Calculated properties

Q: What does r2SCAN meta-GGA give for an As$_{\mathrm{B}}$-Be$_{\mathrm{B}}$ pair in cubic BAs (charge +1) (remark: such values missed their lab check; one k-point can split like atoms by about 0.3 eV)?
A: The initial-state As 3d binding-energy shift from the perfect crystal (one atom 1.4 Å from the defect's centre) is 0.56 eV, the initial-state As 3d binding-energy shift from the perfect crystal (one atom 1.7 Å from the defect's centre) is 1.71 eV, the initial-state As 3d binding-energy shift from the perfect crystal (mean over 2 atoms 2.7 Å from the defect's centre) is -0.34 eV, the initial-state As 3d binding-energy shift from the perfect crystal (mean over 2 atoms 2.9 Å from the defect's centre) is 1.18 eV, the initial-state As 3d binding-energy shift from the perfect crystal (one atom 3.6 Å from the defect's centre) is -0.40 eV and the initial-state As 3d binding-energy shift from the perfect crystal (one atom 3.9 Å from the defect's centre) is 1.18 eV.

Q: What does r2SCAN meta-GGA give for a Cu$_{\mathrm{Ga}}$-Si$_{\mathrm{As}}$ pair in zinc blende GaAs (charge -1) (remark: such values missed their lab check; one k-point can split like atoms by about 0.3 eV)?
A: The initial-state As 3d binding-energy shift from the perfect crystal (one atom 2.9 Å from the defect's centre, the lower in value of 2 sorts there) is -0.54 eV, the initial-state As 3d binding-energy shift from the perfect crystal (mean over 2 atoms 2.9 Å from the defect's centre, the higher in value of 2 sorts there) is -0.44 eV and the initial-state As 3d binding-energy shift from the perfect crystal (one atom 4.2 Å from the defect's centre) is -0.30 eV.